Within PBEsol, orthorhombic ordered HfAl₀.₅Ga₂.₅ [Cmmm, orthorhombic] is found to have a DOS near EF (about ±0.4 eV) of 0.307 states/eV per atom, a max. Γ phonon freq. (computed cell) of 354.6 cm-1 and an alloy formation enthalpy from the I4/mmm parent compounds HfGa₃ and HfAl₃ of 20.30 meV atom⁻¹.
A Sb-for-Te substitution (Sb_{Te}) (5-fold site) in monoclinic CsRbTe₃ [Cc, monoclinic] (1 out of 18) was studied in BLYP, where its net spin magnetization integrated over the cell equals 1 Bohr magnetons and its max. atomic spin moment ms equals 0.448 Bohr magnetons.
A Pb-for-Ga substitution (Pb_{Ga}) (5-fold site) in tetragonal EuCuGa₃ [I4mm, tetragonal] (1 out of 15) was studied in PBEsol (remark: not the ground state), where its DOS near EF (about ±0.4 eV) equals 1.512 states/eV per atom, its spin polarisation in the vicinity of the Fermi level equals 77.56 %, its net spin magnetization integrated over the cell equals 34.2 Bohr magnetons and its max. atomic spin moment ms equals 6.723 Bohr magnetons.
Within HISS+SOC, tetragonal La₃Zn₂Al [P4/mmm, tetragonal] is found to have a DOS near EF (about ±0.2 eV) of 0.845 states/eV per atom.
A Pb-for-Si substitution (Pb_{Si}) (site 1 of 2) in two-layer pseudowollastonite (CaSiO₃) [C2/c, monoclinic] (1 out of 6) was studied in HSE06, where its calculated maximum bandgap in the neighbourhood of the Fermi energy equals 4.272 eV and its calculated occupied-unoccupied gap equals 4.272 eV.
Within r2SCAN, a neutral Rh self-interstitial (Rhᵢ) in tetragonal SrRhGe₂Si [I4mm, tetragonal] (25 atoms per supercell) is found to have a largest host-atom relaxation distance of 0.397 Å.
Within PBEsol, the (100) surface of RuN2 [Pnnm] (4.1 Å film) is found to have a DOS near EF (about ±0.2 eV) of 0.657 states/eV per atom.
The (10-10) surface of Zn6S5Se [P31m] (17.2 Å film) was studied in r2SCAN+SOC (remark: doubtful: it includes the strain energy of another functional's geometry), where its surface energy per unit area equals 0.5 J m⁻².
Within DD-PBE0, a W-for-Ge substitution (W_{Ge}) in orthorhombic Ga₂GeO₅ [Pnnm, orthorhombic] (1 out of 4) (remark: doubtful: differences from other cells or methods may come from unequal k-meshes, smearings or other settings) is found to have a max. atomic spin moment ms of 0.949 Bohr magnetons.
Within r2SCAN, the (010) face of α-RuP₄ (slab thickness = 4.7 Å) is found to have a calculated direct gap Eg,dir of 0.464 eV. Experiment gives bulk RuP4 (r, CdP4 type, P21/c) a band gap of 0.38 eV (powder, 300 to 500 K, thermal gap, twice the resistivity activation energy, resistivity vs temperature).
The (010) surface of ZrTiTe3 [P21/m] (5.7 Å film) was studied in vdW-DF3-opt2, where its calculated band-gap energy equals 0.0 eV.
Within r2SCAN, orthorhombic WIr₂Co [Ama2, orthorhombic] (remark: doubtful) is found to have a cell volume per atom of 14 Å³ per atom.
The (100) face of monoclinic Ti₂Al₅ [C2/m, monoclinic] (slab thickness = 11.3 Å) was studied in LDA, where its DOS near EF (about ±0.2 eV) equals 0.820 states/eV per atom.
Within HSEsol, a Cu-for-Ru substitution (Cu_{Ru}) in tetragonal La₂RuNi₃Si₄ [P4̄m2, tetragonal] (1 out of 4) is found to have a DOS near EF (about ±0.4 eV) of 0.369 states/eV per atom.
Within LDA, a Lu-for-Sr substitution (Lu_{Sr}) in monoclinic SrWO₄ [C2/c, monoclinic] (1 out of 4) (remark: doubtful: the moment doesn't fit the electron count, so bands are partly filled on this k-mesh) is found to have a net spin magnetization integrated over the cell of 0.694 Bohr magnetons and a max. atomic spin moment ms of 0.412 Bohr magnetons.
A (100) thin film of TaSiP (≈8-Å-thick layer with the outermost Ta substituted by W, indices in the ordered crystal's lattice basis) was studied in LDA, where its calculated band-gap energy equals 0.0 eV.